r2SCAN run on Mn4B4H (space group Pmm2) finished: B_0 = 219 GPa